Calculated properties

two hcp ruthenium(0001) electrodes joined by 7 oxygen atoms per square nanometre (from bottom to top, no twist between close-packed directions) was studied in r²SCAN (remark: an idealized interface; a lower structure may exist), where its mean Bader charge of the interlayer's O atoms equals -0.90 e and its shortest O-Ru distance equals 1.96 Å.